Simulation summary

Q: What does DFT-PBE give for the Heusler Cu2InLu(110) surface (Fm-3m) (9.3 Å film)?
A: The workfunction is 3.88 eV.

Q: What does RPBE+D3 give for the (010) surface of InAl2As3 (Imm2) (18.7 Å film)?
A: The theoretical E_gap is 0.90 eV.